Simulation summary

Q: What does HSE06+D3(BJ) give for a neutral missing chlorine atom in trigonal Li2TeCl6 (P-31m) (27 atoms/cell)?
A: The theoretical gap between filled and empty levels is 1.627 eV, the net spin moment of the cell is 1 μB and the largest spin moment on one atom is 0.510 μB.

Task: estimate the DFT-HSE06 result for a neutral missing silicon atom in monoclinic Ti3Ni4Ge2Si2 (C2/m) (33 atoms/cell).
Answer: theoretical gap between filled and empty levels 0.000 eV

Task: estimate the DD-r2SCANH result for a cadmium substitutional on indium in rhombohedral YTl2InBr6 (R3) (1-in-4 replacement).
Answer: theoretical gap between filled and empty levels 1.863 eV, net spin moment of the cell 1 μB and largest spin moment on one atom 0.493 μB

Q: What does MS-B86bl give for neutral sulfur on the tin site (next to 3 S and 3 Te) in monoclinic TiSn3S4Te4 (Cm) (24 atoms/cell)?
A: The theoretical gap between filled and empty levels is 0.000 eV.

Q: What does DFT-PBEsol give for an aluminum substitutional on tin (site 3 of 3) in monoclinic ordered Sn0.1875Ge0.8125 (Cm) (1-in-6 replacement)?
A: The theoretical gap between filled and empty levels is 0.000 eV.

Q: What does mBEEF give for a neutral missing antimony atom (site 3 of 5) in triclinic In7PAsSb5 (P1) (28 atoms/cell)?
A: The theoretical gap between filled and empty levels is 0.000 eV.

Q: What does DFT-HSE06 give for a hafnium substitutional on copper in stannite Cu2ZnSiTe4 (I-42m) (1-in-10 replacement) (remark: doubtful: the run may have ended in a false, metastable or unconverged electronic or spin state)?
A: The theoretical gap between filled and empty levels is 0.000 eV.

Q: What does DFT-PBEsol give for a neutral Zn vacancy (site 3 of 8) in Zn8SeTe7 (P3m1) (48-atom cell)?
A: The theoretical gap between filled and empty levels is 0.000 eV.

Q: What does DFT (LDA) give for monoclinic Ge2BiSbSe5 (Cm)?
A: The theoretical gap between filled and empty levels is 0.066 eV.

Q: What does DFT-HSE06 give for neutral indium on the phosphorus site (next to 4 Ga) in monoclinic ordered In0.25Ga0.75P0.75Sb0.25 (Pm) (32 atoms/cell)?
A: The theoretical gap between filled and empty levels is 0.030 eV.

Task: estimate the AK13 result for Te substituting for S in RhSnS (P-1) (1 in 12).
Answer: theoretical gap between filled and empty levels 0.085 eV

Task: estimate the AM05 result for an indium substitutional on gallium (site 1 of 4) in orthorhombic Ga6P2As3Sb (Pmm2) (1-in-12 replacement).
Answer: theoretical gap between filled and empty levels 0.156 eV

Task: estimate the DFT-PBEsol result for a neutral missing calcium atom in pyrochlore calcium pyroantimonate (44 atoms/cell).
Answer: theoretical gap between filled and empty levels 0.000 eV

Q: What does r2SCAN+rVV10 give for Br substituting for S (site 1 of 3) in Ge2Sb4S3Te5 (Cm) (1 in 9)?
A: The theoretical gap between filled and empty levels is 0.000 eV.

Q: What does r2SCAN0 give for a bismuth substitutional on tin in monoclinic cadmium metastannate (CdSnO3) (P2_1/m) (1-in-6 replacement)?
A: The theoretical gap between filled and empty levels is 1.213 eV, the net spin moment of the cell is 1 μB and the largest spin moment on one atom is 0.182 μB.

Q: What does DFT-HSE06 give for triclinic In6NP2As3 (P1)?
A: The theoretical gap between filled and empty levels is 0.075 eV.

Task: estimate the DFT-PBEsol result for Re substituting for In in zinc-blende InAs (F-43m) (12.5% Re).
Answer: theoretical gap between filled and empty levels 0.000 eV

Task: estimate the r2SCAN50 result for a neutral Ga vacancy (site 2 of 3) in InGa3Al3N7 (R3m) (42-atom cell).
Answer: theoretical gap between filled and empty levels 2.585 eV, net spin moment of the cell 3 μB and largest spin moment on one atom 0.675 μB

Q: What does TASK give for a bismuth substitutional on selenium (site 4 of 6) in trigonal ordered Hf0.75Ti0.25S0.5Se1.5 (P3m1) (1-in-18 replacement)?
A: The theoretical gap between filled and empty levels is 0.000 eV.

Task: estimate the DFT-HSE06 result for a neutral At-on-Cd antisite in a sheet of CdAt2 (36-atom cell).
Answer: theoretical gap between filled and empty levels 1.100 eV, net spin moment of the cell 3 μB and largest spin moment on one atom 1.183 μB

Task: estimate the DFT-PBEsol result for an indium substitutional on mercury (next to 3 S and 1 Se) in monoclinic Hg3S2Se (Cm) (1-in-18 replacement).
Answer: theoretical gap between filled and empty levels 0.000 eV

Task: estimate the DFT-r2SCAN result for a germanium substitutional on arsenic in monoclinic BaTiAs2O8 (C2/m) (1-in-8 replacement).
Answer: theoretical gap between filled and empty levels 0.639 eV

Task: estimate the SG4 result for trigonal Pb5SnSe6 (P-3m1).
Answer: theoretical gap between filled and empty levels 0.058 eV

Task: estimate the PBEsol+D3(BJ) result for monoclinic In8P2SnAs5 (P2) (far configuration).
Answer: theoretical gap between filled and empty levels 0.000 eV

Q: What does DFT-HSE06 give for a copper substitutional on zinc in tetragonal ordered Mg0.5Zn0.5O (P4/nmm) (1-in-8 replacement)?
A: The theoretical gap between filled and empty levels is 3.164 eV, the net spin moment of the cell is 1 μB and the largest spin moment on one atom is 0.734 μB.

Task: estimate the evGW0@r2SCAN result for a phosphorus substitutional on oxygen (site 2 of 8) in monoclinic ordered Hf0.75Zr0.25O2 (Pm) (1-in-16 replacement).
Answer: theoretical gap between filled and empty levels 1.552 eV

Q: What does DFT (LDA) give for a mercury substitutional on aluminum (site 2 of 2) in monoclinic ordered In0.6Al0.4As0.4Sb0.6 (Cm) (1-in-6 replacement)?
A: The theoretical gap between filled and empty levels is 0.000 eV.

Q: What does DD-RSH-CAM give for a tantalum substitutional on titanium in monoclinic ordered SrHf0.5Ti0.5O3 (C2/m) (1-in-4 replacement)?
A: The theoretical gap between filled and empty levels is 0.000 eV.

Task: estimate the DFT-PBEsol result for C substituting for N (site 2 of 6) in HfTi7Al2N6 (P3m1) (4.17% C).
Answer: theoretical gap between filled and empty levels 0.000 eV

Task: estimate the MS-PBEl result for trigonal YbMgSn (P31m) (remark: 4f levels left out).
Answer: theoretical gap between filled and empty levels 0.000 eV

Q: What does DFT-HSE06 give for a neutral missing arsenic atom (next to 3 Ga and 1 In) in monoclinic In6GaAs2Sb5 (Cm) (42 atoms/cell)?
A: The theoretical gap between filled and empty levels is 0.000 eV.

Q: What does DFT-HSE06 give for Pb substituting for Bi in K2ScBiTe4 (P2/m) (1 in 4) (remark: doubtful: a missing or small moment may come from starting with too little spin, or none)?
A: The theoretical gap between filled and empty levels is 0.000 eV.